Computed values

## GdCu₃Ga₂ (#65)
DFT-r2SCAN results
ΔH_f: -0.40 eV/atom

## La₂NiO₃(OH)F (#40)
r2SCAN+U results
ΔH_f: -2.85 eV/atom

## FrCuF₃ (#60)
DFT-r2SCAN results
ΔH_f: -2.30 eV/atom

## Zr₂NbCu (#129)
r2SCAN+rVV10 results
ΔH_f: -0.06 eV/atom

## Ta₆Zn₇ (#166)
DFT-r2SCAN results
ΔH_f: -0.15 eV/atom

## RuVO₂F₆ (#4)
r2SCAN+U results
ΔH_f: -2.21 eV/atom

## RaRuPdSb₂ (#129)
DFT-r2SCAN results
ΔH_f: -0.59 eV/atom

## BaMgHg₂O₄ (#140)
r2SCAN+rVV10 results
ΔH_f: -1.70 eV/atom

## KLuAgTe₄ (#129)
r2SCAN+rVV10 results
ΔH_f: -0.86 eV/atom

## Ni₂ZnGa (#225)
DFT-r2SCAN results
ΔH_f: -0.33 eV/atom

## RbNaCdTe₂ (#66)
HSEsol results
ΔH_f: -0.91 eV/atom

## Si-III
DFT-r2SCAN results
ΔH_f: 0.19 eV/atom

## CoMnF₅ (#15)
r2SCAN+U results
ΔH_f: -2.51 eV/atom

## K2PdBr2Cl2 (C2)
r2SCAN+rVV10 results
ΔH_f: -1.45 eV/atom

## NiUS₃ (#62)
DFT-r2SCAN results
ΔH_f: -1.26 eV/atom

## CuZn2AlTe4 (Pmn21)
DFT-r2SCAN results
ΔH_f: -0.49 eV/atom

## SrLaMn₂O₅ (#123)
r2SCAN+U results
ΔH_f: -2.79 eV/atom

## HfBrCl (#11)
HSEsol results
ΔH_f: -1.49 eV/atom

## Cr₃GaC (#221)
DFT-r2SCAN results
ΔH_f: 0.00 eV/atom

## MgB₇ (#74)
DFT-r2SCAN results
ΔH_f: -0.16 eV/atom

## TaW₂BP₂ (#38)
DFT-PBE results
ΔH_f: -0.52 eV/atom

## Hf₅Sn₂Te₃Se₉ (#6)
DFT-r2SCAN results
ΔH_f: -1.19 eV/atom

## BaTa2O6 (P-31m)
DFT-PBE results
ΔH_f: -3.02 eV/atom

## CeCo₂Ni₃ (#65)
DFT-r2SCAN results
ΔH_f: -0.14 eV/atom

## Tl₂BaTe₄ (#125)
DFT-r2SCAN results
ΔH_f: -0.72 eV/atom

## Mg(IO₃)₂ (#4)
DFT-r2SCAN results
ΔH_f: -0.98 eV/atom

## (POBr₃)(P₄O₉) (#8)
r2SCAN+D4 results
ΔH_f: -1.69 eV/atom

## WOsB (#12)
DFT-r2SCAN results
ΔH_f: -0.19 eV/atom

## ordered Na₀.₂₅Li₀.₇₅Cl (#221)
PBE0 results
ΔH_f: -1.92 eV/atom

## VNi₂ (#63)
DFT-r2SCAN results
ΔH_f: -0.22 eV/atom

## Cs3CoBr5 (I4/mcm)
r2SCAN+rVV10 results
ΔH_f: -1.62 eV/atom

## Mn₂Co₃NiSi₂ (#115)
DFT-r2SCAN results
ΔH_f: -0.49 eV/atom